{"compound": "BAs (F-43m) with Ge replacing 1.56% of the B atoms (5.7×10²⁰ cm⁻³)", "system": "neutral dopants on a regular lattice, r2SCAN cell of the dopant-free crystal, SOC off", "method": "DFT-r2SCAN", "remark": "not checked against measurements", "band velocity at the Fermi surface normalized to the undoped band's (corrected for the dopant array's band folding)": 0.99, "spectral weight of the unfolded band at the Fermi surface [%]": 76, "Ge character of the band at the Fermi surface [%]": 6.5, "site-projected band weight at the Fermi surface (replaced atom, before doping) [%]": 0.7}